According to r²SCAN, NbFe₄Si₂ [P4₂/mnm] has a Nb 4d electron count per atom (filled states) of 4.4, a normalized first moment of the occupied Nb 4d projected density of states about EF of -2.52 eV, a Fe 3d electron count per atom (filled states) of 6.8, a normalized first moment of the occupied Fe 3d projected density of states about EF of -2.66 eV, a Si 3p electron count per atom (filled states) of 3.2 and a normalized first moment of the occupied Si 3p projected density of states about EF of -4.15 eV.

According to r²SCAN+U, Tl2CuNp3O12 [P-1] has an E_form of -2.30 eV per atom.

According to r²SCAN, ErHg [Pm-3m] has an unscreened free-carrier plasma energy ħω_p of 5.08 eV, a lowest plasmon excitation energy of 7.46 eV, a solar absorptance of an opaque sample of 44 %, a luminous transmittance of a 10 nm thick film of 27 % and an average interband ε₂ between 800 and 2500 nm of 15.

According to r²SCAN, Fe3RhPd2 [Cmmm] has a Fe–Rh nearest-neighbor distance of 2.61 angstrom and a Fe–Pd nearest-neighbor distance of 2.65 angstrom.